{"formula": "germanium(IV) sulfide", "sg": "Ibam, no. 72", "case": "same cell size and shape as SiS2", "xc": "PET-OMAD-S+D3(BJ) (machine-learned potential)", "remark": "without LO-TO splitting", "highest-frequency Γ mode without LO–TO splitting [cm⁻¹]": 460}
{"formula": "Er2Ni3B6", "sg": "Cmmm", "xc": "PBE", "heat of formation [eV per atom]": -0.59}
{"formula": "Sc2InGaAl2N6", "sg": "P1", "xc": "PW91", "remark": "doubtful: it includes the strain energy of another functional's geometry", "total energy with respect to the C2 configuration with 71% unlike-atom pairs [meV/atom]": -4.756}
{"formula": "In2GaAlSb4", "sg": "Pm, no. 6", "case": "(100) biaxial strain, ε = +0.8%", "xc": "PBEsol", "lattice parameter a [Å]": 6.256, "b-axis length [Å]": 4.512, "c-axis length [Å]": 9.036, "density ρ [g/cm3]": 5.295, "average distance from each atom to its closest neighbor [Å]": 2.700, "d_min(Sb–first shell) [Å]": 2.653}
{"formula": "Pb3SSe2", "sg": "Immm, no. 71", "xc": "PBE", "lattice parameter a [Å]": 4.344, "b-axis length [Å]": 6.156, "c-axis length [Å]": 13.04, "density ρ [g/cm3]": 7.728, "average distance from each atom to its closest neighbor [Å]": 3.047, "d_min(S–first shell) [Å]": 3.015}
{"formula": "Pb5Si3C4", "sg": "Pm, no. 6", "xc": "PET-OMat-S (machine-learned potential)", "minimum optical phonon frequency ω_min at the Γ point (imaginary modes negative) [cm⁻¹]": 29.50}
{"formula": "O3-NaRhO2", "sg": "R-3m, no. 166", "case": "(0001) biaxial strain, ε = -0.75%", "xc": "PET-OMat-S (machine-learned potential)", "energy relative to the unstrained structure [meV/atom]": 1.093, "⟨σ_∥⟩ (tension positive) [GPa]": -2.143}
{"formula": "ZrSiC2", "sg": "R3m, no. 160", "case": "-0.8% [0001] uniaxial strain", "xc": "PBEsol", "volume [Å^3/atom]": 13.1}
{"formula": "CdNi2Br6", "case": "sheet, uniaxial strain of +2% in the sheet plane, transverse to the shortest primitive vector", "xc": "PBEsol", "lattice parameter a [Å]": 3.683, "b-axis length [Å]": 19.91, "average distance from each atom to its closest neighbor [Å]": 2.543, "thickness t measured between outermost atomic centres [Å]": 3.024, "d_min(Br–first shell) [Å]": 2.505, "longest Br–X distance (X = first-shell neighbor) [Å]": 2.794}
{"formula": "Mg2HfSiO6", "sg": "R3, no. 146", "xc": "PBEsol", "remark": "doubtful: it includes the strain energy of another functional's geometry", "heat of formation [eV per atom]": -2.99}
{"formula": "sodium yttrium fluoride", "sg": "R-3m, no. 166", "case": "+1.5% uniaxial deformation along [0001], cell otherwise fixed", "xc": "PET-MAD-S 1.6 (machine-learned potential)", "energy relative to the unstrained structure [meV/atom]": 0.664, "uniaxial tensile stress (negative in compression) [GPa]": 1.028}
{"formula": "LaSc2FeO6", "sg": "R3, no. 146", "xc": "PBE", "volume [Å^3/atom]": 12.7}